ZrVₓMn₁₋ₓP (x = 0.75) (Pnma, orthorhombic), random alloy by r²SCAN => ΔH_mix 15.5 meV atom⁻¹, Ω (regular solution model) 0.248 eV per shared site, net magnetic spin moment μ_spin 0.20 μB/atom, ρ 6.29 g/cm3, deviation from Vegard's law, (V − V_Vegard)/V_Vegard 1.0 %
Sr₂PdAuIn₄ (100) surface (Amm2, orthorhombic), outermost layer In, subsurface In and SrPd by r²SCAN => workfunction 4.12 eV
CaMg2Bi2 (P-3m1), interstitial Mg, in the growth that favours it most by r²SCAN+rVV10 with HSE06 band edges (remark: further charges may be stable) => defect formation energy E^f for a mid-gap Fermi level 1.28 eV
Fe₇Al (I4/mmm, tetragonal), dilute Zr solute by r²SCAN (remark: it replaces Al) => solution energy referenced to the solute chemical potential at saturation 1.32 eV, volume change 8.3 Å³ per solute atom, μ_solute -0.6 Bohr magnetons
AgCuNi₂F₈ (010) surface (Cmmm, orthorhombic), outermost layer F, subsurface F and AgCuNi₂F₄ by r²SCAN => workfunction 7.47 eV
α-quartz silicon(IV) oxide, S at the O position neighboring Hf at the Si position by HSE (remark: some electrons of Hf_Si–S_O(-2) may be the host's own; the host may rearrange around Hf_Si–S_O(-2)) => (0/2-) level relative to the valence band maximum 7.07 eV, (0/2-) level's depth below the conduction band minimum 0.71 eV
rutile magnesium difluoride (P4₂/mnm, tetragonal), Y at the Mg position by HSE (remark: further charges may be stable) => full width at half maximum of the emission band at 300 K for hole capture at charge 0 0.76 eV
KNa₂O(OH) (I4mm, tetragonal), missing Na atom, at the defect's most favorable μ limit by r²SCAN with HSE06 band edges (remark: further charges may be stable) => defect formation energy E^f for a mid-gap Fermi level -0.06 eV